Calculated properties

| Crystal | Functional | Remark | Thermochemical threshold energy at 0 K [eV] |
|---|---|---|---|
| the gas-phase dissociative ionization e⁻ + Si(NEtMe)(OMe)3 → Si(OMe)3⁺ + NEtMe + 2 e⁻ | B2GP-PLYP-D3(BJ)//ωB97X-D3(BJ) | not checked against measurements | 10.32 |